Simulation summary

At the optPBE-vdW level, S(Br) in vacancy-ordered double perovskite Cs₂TeBr₆ (1 out of 24) shows a substitution energy of 2.20 eV. At the r²SCAN level, Se(Te) in rhombohedral Ca₃NTe (R-3m) (1 out of 7) shows a substitution energy of -0.06 eV. At the SOGGA level, O(As) in B8 AlAs (1 out of 18) (remark: doubtful: it includes the strain energy of another functional's geometry) shows a substitution energy of -2.54 eV. At the optB88-vdW level, Se(Br) (site 3 of 3) in trigonal Sc₂H₂ClBr₃ (P3m1) (1 out of 12) (remark: doubtful: it includes the strain energy of another functional's geometry) shows a substitution energy of 2.70 eV. At the r2SCAN+rVV10 level, Cd substituting for In in AgZn2InTe4 (I-42m) (1 in 4) (remark: doubtful: it includes the strain energy of another functional's geometry) shows a substitution energy of 0.55 eV. According to DFT-LDA, P(Bi) in tetragonal InBi (P4/nmm) (1 out of 16) (remark: doubtful: it includes the strain energy of another functional's geometry) has a substitution energy of 0.46 eV. According to HSE, Cl(S) (3-fold site) in Chevrel-phase Mo₃S₄ (1 out of 16) (remark: doubtful: it includes the strain energy of another functional's geometry) has a substitution energy of -0.44 eV. According to PET-OMAD-S (machine-learned potential), Cl(Te) in orthorhombic PbTe (Cmcm) (1 out of 16) has a substitution energy of -0.77 eV. At the HSE level, Be(Cu) in L10 AuCu (P4/mmm) (1 out of 16) shows a substitution energy of 0.21 eV. According to r²SCAN, Y(La) (site 3 of 4) in tetragonal La₉InAl₂ (P4/mmm) (1 out of 18) has a substitution energy of 0.14 eV. According to DFT-LDA, Ga(Hg) in orthorhombic BaHg₂ (Imma) (1 out of 16) (remark: doubtful: it includes the strain energy of another functional's geometry) has a substitution energy of -0.70 eV. According to rMS-RPBEl, Mn(Ti) in cubic TiTa₆W (Pm-3) (1 out of 4) (remark: doubtful: it includes the strain energy of another functional's geometry) has a substitution energy of -0.12 eV. According to r²SCAN, Ta(Ti) in monoclinic HfTiMoSi₆ (P2) (1 out of 4) has a substitution energy of 0.21 eV. At the HSE level, Fe substituting for Ir in Ir3Sn7 (Im-3m) (1 in 12) shows a substitution energy of 2.73 eV. At the PET-OMat-S (machine-learned potential) level, Pb(Al) (next to 9 Al and 3 Cr) in monoclinic CrAl₅ (C2/c) (1 out of 30) shows a substitution energy of 2.23 eV. According to DFT-LDA, Cl(Br) (next to 2 Mg and 1 Ni) in monoclinic Mg₂NiBr₆ (C2/m) (1 out of 18) (remark: doubtful: it includes the strain energy of another functional's geometry) has a substitution energy of -0.28 eV. At the HSE level, Al(Si) in trigonal ordered Ba₀.₅Ca₀.₅CuSi (P-3m1) (1 out of 8) (remark: doubtful: it includes the strain energy of another functional's geometry) shows a substitution energy of 0.52 eV. At the PET-OMat-S (machine-learned potential) level, Ge(Al) in orthorhombic ordered In₀.₅Al₀.₅S (Ima2) (1 out of 8) shows a substitution energy of 2.73 eV. According to rVV10, Pd substituting for Sb in rhombohedral Sb2Te3 (R-3m) (1 in 14) has a substitution energy of 0.30 eV. At the r²SCAN level, Pt substituting for Ir in W3Mo3RuIr (R3) (1 in 4) shows a substitution energy of 0.16 eV. According to BEEF-vdW, Ba substituting for Sr in SrSc2Te4 (P21/m) (1 in 4) (remark: doubtful: it includes the strain energy of another functional's geometry) has a substitution energy of -0.20 eV. According to GGA-PBEsol, Hg substituting for Ag in Pd5AgP (P4/mmm) (1 in 4) has a substitution energy of -0.67 eV. At the r²SCAN level, Bi(Mo) (site 3 of 3) in monoclinic TaMo₃Se₈ (Pm) (1 out of 6) (remark: doubtful: it includes the strain energy of another functional's geometry) shows a substitution energy of 3.96 eV. At the HSE level, Si(Al) in monoclinic Hf₄AlGe₇ (C2) (1 out of 4) shows a substitution energy of 0.24 eV.